Simulation summary

Formula & Space group & System & Method & Result \\
\hline
Hf$_{4}$AgIn & C2/m & (1 0 0) surface plane, thickness t = 5.8 Å & PET-OMAD-S (machine-learned potential) & E$_{surf}$ 2.51 J m⁻² \\
CdHgZnTe$_{3}$ & Cm & (0 1 0) surface plane, thickness t = 4.6 Å & PBE & electron affinity (EA) 3.57 eV \\